{"formula": "diamond cubic Si", "sg": "Fd-3m, #227", "case": "Tc_i, charge -1, spin 1, about Td symmetry, nucleus: Si with 4 Si at 2.35 to 2.36 Å, 8.17 Å from the atom with the most spin, mean of 12 alike", "xc": "HSE06", "remark": "sensitive to the k-mesh; the isotropic part lacks core polarization", "eigenvalue of A(²⁹Si) closest to zero [MHz]": -2.23, "intermediate-magnitude principal value of the ²⁹Si hyperfine tensor [MHz]": -2.25, "²⁹Si HF tensor principal value A_ii (largest in magnitude) [MHz]": -2.83}